triclinic Hg₄MgCa₃As₄ in #1 by MACE-MPA-0 (machine-learned potential) → bulk modulus K 38 GPa
trigonal Zn₂MgSrGe₂ in #164 by PET-OMat-S (machine-learned potential) → bulk modulus K 42 GPa